Simulation summary

Crystal, Case, Theory, Remark, Result
non-crystalline InGaZnO4, "O atom (bonded to 1 Ga and 2 Zn; 3.24 Å from the defect) at an O vacancy (charge 0; the missing O was bonded to 2 In and 1 Zn; nearest metals Zn at 1.7 Å, In at 1.8 Å, In at 2.2 Å, Zn at 2.7 Å and Zn at 3.1 Å)", r2SCAN, such values missed their lab check; a learned potential made the glass, quadrupole coupling C_Q of ¹⁷O 5.14 MHz; field-gradient asymmetry η 0.47
amorphous ternary oxide containing gallium and zinc in a mole ratio of 1 to 1, "O atom (bonded to 1 Ga and 2 Zn; 3.81 Å from the defect) at interstitial H (charge -1; as a hydroxyl; nearest metals Ga at 2.5 Å, Ga at 2.5 Å, Zn at 2.5 Å, Zn at 2.6 Å and Zn at 2.8 Å)", HSE06 on r²SCAN geometries, "such values missed their lab check; a learned potential made the glass; metals trap two of the electrons, and in HSE06 such forms are almost never as stable as charge +1; the sign means little, as η is near 1", quadrupole coupling C_Q of ¹⁷O 4.75 MHz
amorphous ternary oxide containing indium and zinc in a mole ratio of 1 to 1, "O atom (bonded to 2 In and 2 Zn; 3.03 Å from the defect) at an O vacancy (charge +2; the missing O was bonded to 2 In and 1 Zn; nearest metals In at 2.1 Å, Zn at 2.2 Å, In at 2.3 Å, Zn at 2.9 Å and In at 2.9 Å)", LAK on r²SCAN geometries, such values missed their lab check; a learned potential made the glass, quadrupole coupling C_Q of ¹⁷O -3.06 MHz
amorphous In-Ga-Zn oxide (In:Ga:Zn = 3:1:2), "O atom (bonded to 1 In and 2 Zn; 3.45 Å from the defect) at an O vacancy (charge +2; the missing O was bonded to 1 In, 1 Ga and 2 Zn; nearest metals Ga at 1.9 Å, In at 2.4 Å, Zn at 2.4 Å, Zn at 2.9 Å and Zn at 3.0 Å)", HSE06 on r²SCAN geometries, such values missed their lab check; a learned potential made the glass; includes a lasting rearrangement of the glass, quadrupole coupling C_Q of ¹⁷O 4.55 MHz
amorphous In-Ga oxide (In:Ga = 3:1), "O atom (bonded to 1 In and 2 Ga; 3.79 Å from the defect) at interstitial H (charge +1; as a hydroxyl; nearest metals In at 2.6 Å, In at 2.7 Å, In at 2.8 Å, Ga at 2.9 Å and In at 3.5 Å)", HSE06 on r²SCAN geometries, such values missed their lab check; a learned potential made the glass, quadrupole coupling C_Q of ¹⁷O 6.45 MHz
amorphous ternary oxide containing indium and zinc in a mole ratio of 1 to 3, "O atom (bonded to 2 In and 2 Zn; 2.88 Å from the defect) at an O vacancy holding one H (charge +1; as H on metal; the missing O was bonded to 2 In and 2 Zn; nearest metals In at 2.1 Å, Zn at 2.2 Å, In at 2.5 Å, Zn at 2.7 Å and Zn at 2.7 Å)", LAK on r²SCAN geometries, such values missed their lab check; a learned potential made the glass, quadrupole coupling C_Q of ¹⁷O 3.63 MHz
amorphous phase of In-Ga-Zn-O with 3:1:1 cation stoichiometry, "O atom (bonded to 2 In and 1 Ga; 3.48 Å from the defect) at an O vacancy (charge 0; the missing O was bonded to 2 In and 1 Zn; nearest metals In at 1.3 Å, In at 2.2 Å, Zn at 2.8 Å, Ga at 3.2 Å and In at 3.5 Å)", r2SCAN, such values missed their lab check; a learned potential made the glass; includes a lasting rearrangement of the glass, quadrupole coupling C_Q of ¹⁷O 4.52 MHz; field-gradient asymmetry η 0.67
amorphous ternary oxide containing indium and gallium in a mole ratio of 1 to 1, "O atom (bonded to 1 In and 2 Ga; 3.98 Å from the defect) at interstitial H (charge +1; as a hydroxyl; nearest metals Ga at 2.4 Å, In at 2.6 Å, In at 2.6 Å, In at 2.9 Å and In at 3.2 Å)", LAK on r²SCAN geometries, such values missed their lab check; a learned potential made the glass, quadrupole coupling C_Q of ¹⁷O 5.52 MHz
amorphous phase of In-Ga-Zn-O with 2:2:1 cation stoichiometry, "O atom (bonded to 2 In, 1 Ga and 1 Zn; 3.96 Å from the defect) at interstitial H (charge -1; as H on metal; nearest metals In at 1.7 Å, Ga at 2.5 Å, Ga at 2.6 Å, Zn at 3.2 Å and Ga at 3.3 Å)", HSE06 on r²SCAN geometries, such values missed their lab check; a learned potential made the glass; usually not the lowest form at this charge; includes a lasting rearrangement of the glass, quadrupole coupling C_Q of ¹⁷O -2.82 MHz
amorphous phase of In-Ga-Zn-O with 5:1:6 cation stoichiometry, "O atom (bonded to 1 In and 3 Zn at 2.00 to 2.11 Å), defect-free, quenched sample 2", r2SCAN, such values missed their lab check; a learned potential made the glass, quadrupole coupling C_Q of ¹⁷O -3.40 MHz; field-gradient asymmetry η 0.28
amorphous ternary oxide containing indium and gallium in a mole ratio of 1 to 2, "O atom (bonded to 3 Ga; 2.50 Å from the defect) at an O vacancy holding one H (charge -1; as H on metal; the missing O was bonded to 2 In and 1 Ga; nearest metals Ga at 1.5 Å, In at 2.0 Å, In at 2.4 Å, Ga at 3.0 Å and Ga at 3.4 Å)", HSE06 on r²SCAN geometries, "such values missed their lab check; a learned potential made the glass; metals trap two of the electrons, and in HSE06 such forms are almost never as stable as charge +1", quadrupole coupling C_Q of ¹⁷O 6.41 MHz
amorphous In-Ga-Zn oxide (In:Ga:Zn = 1:2:1), "O atom (bonded to 1 Ga and 2 Zn; to 1 Ga and 3 Zn without the defect; 2.41 Å from the defect) at interstitial H (charge +1; as a hydroxyl; nearest metals Zn at 2.3 Å, Ga at 2.5 Å, In at 2.7 Å, Zn at 2.8 Å and Ga at 3.0 Å)", LAK on r²SCAN geometries, such values missed their lab check; a learned potential made the glass; includes a lasting rearrangement of the glass, quadrupole coupling C_Q of ¹⁷O 4.29 MHz
amorphous In-Ga-Zn oxide (In:Ga:Zn = 2:1:1), "O atom (bonded to 2 In and 1 Ga at 1.87 to 2.25 Å), defect-free, quenched sample 4", HSE06 on r²SCAN geometries, such values missed their lab check; a learned potential made the glass, quadrupole coupling C_Q of ¹⁷O 4.78 MHz
amorphous phase of In-Ga-Zn-O with 2:3:1 cation stoichiometry, "O atom (bonded to 1 In, 2 Ga and 1 Zn at 1.90 to 2.50 Å), defect-free, quenched sample 1", r2SCAN, such values missed their lab check; a learned potential made the glass, quadrupole coupling C_Q of ¹⁷O 3.30 MHz; field-gradient asymmetry η 0.84
amorphous In-Ga-Zn oxide (In:Ga:Zn = 1:3:2), "O atom (bonded to 1 In, 1 Ga and 1 Zn; 2.75 Å from the defect) at interstitial H (charge -1; as a hydroxyl; nearest metals Zn at 2.4 Å, Zn at 2.5 Å, Ga at 2.5 Å, Zn at 2.8 Å and In at 3.1 Å)", LAK on r²SCAN geometries, "such values missed their lab check; a learned potential made the glass; metals trap two of the electrons, and in HSE06 such forms are almost never as stable as charge +1; includes a lasting rearrangement of the glass", quadrupole coupling C_Q of ¹⁷O 4.76 MHz
non-crystalline Ga2O3, "O atom (bonded to 3 Ga; 2.59 Å from the defect) at an O vacancy holding two H (charge 0; as two H on metals; the missing O was bonded to 3 Ga; nearest metals Ga at 1.6 Å, Ga at 1.8 Å, Ga at 2.7 Å, Ga at 2.8 Å and Ga at 3.4 Å)", HSE06 on r²SCAN geometries, such values missed their lab check; a learned potential made the glass, quadrupole coupling C_Q of ¹⁷O 6.80 MHz